DD-PBE0 predicts that diffusion of the Ge interstitial or interstitialcy along the Σ5 (001) twist grain boundary in diamond-cubic Si (charge state of the defect: 0) (remark: not checked against measurements) has an E_seg vs. the same defect in bulk Si (negative = bound) of -1.60 eV.